Simulation summary

At the DFT-HSE06 level, orthorhombic SnCdSSe (Pmm2, no. 25) (at p = 8 GPa) shows a calculated bandgap energy of 0.00 eV.
According to HSE06+D3, SiCl3 (R-3) (at 1 GPa) has a lattice parameter a of 6.123 Å, a c-axis length of 20.45 Å, a mass per unit volume of 2.018 g/cm^3, a mean nearest-neighbor separation of 2.023 Å, a shortest Cl–X distance (X in the first shell) of 2.023 Å and a first-shell Cl bond distance (max.) of 2.023 Å.
According to PET-OMat-S (machine-learned potential), Ti5Rh4Co (P4/mmm) has a shear modulus (VRH average) of 53.44 GPa, a Hill Young's modulus EH of 145.8 GPa, a C11 of 261.1 GPa, a C12 of 121.3 GPa, a C13 of 151.0 GPa and a C33 of 233.9 GPa.
According to DFT-HSE06, orthorhombic Ru4O5 (Cmcm, no. 63) has a volume per atom of 10.4 Å3/atom.
According to DFT-HSE06, triclinic copper metavanadate (P-1, no. 2) ([001] axis strained uniaxially by -2%) (remark: doubtful) has a reciprocal of the direction-averaged inverse hole effective mass of 2.798 m_0.
At the MACE-MPA-0 (machine-learned potential) level, orthorhombic Ga3AlAsBi3 (Pmm2, no. 25) shows a minimum optical phonon frequency ω_min at the Γ point (imaginary modes negative) of 36.75 cm⁻¹.
At the DFT-r2SCAN level, tetragonal GaZn3Au4Ca2 (P-4m2, no. 115) shows a lattice parameter a of 4.238 Å, a c-axis length of 11.15 Å, a mass per unit volume of 9.404 g/cm^3, a mean nearest-neighbor separation of 2.700 Å, a shortest Zn–X distance (X in the first shell) of 2.515 Å and a first-shell Zn bond distance (max.) of 2.628 Å.
According to DFT-PBEsol, orthorhombic Mg2Sn3Se2Te3 (Immm, no. 71) ((001) biaxial strain, ε = +1.5%) has a calculated Eg (direct) of 0.474 eV.
At the DFT-r2SCAN level, monoclinic ordered Sn2.5Si0.5C2 (Cm, no. 8) shows a DOS within ~0.2 eV of EF of 0.310 states/eV per atom.
According to WC, C40 vanadium disilicide (P6222, no. 180) has a DOS within ~0.2 eV of EF of 0.581 states/eV per atom.
According to DFT-HSE06, trigonal Sc4Ga2N3P3 (P3m1, no. 156) has a calculated Eg (direct) of 0.967 eV and a reciprocal of the direction-averaged inverse hole effective mass of 0.355 m_0.
At the PET-OMat-S (machine-learned potential) level, CoMo2Si2 (C2/m) shows a minimum optical phonon frequency ω_min at the Γ point (imaginary modes negative) of 119.3 cm⁻¹.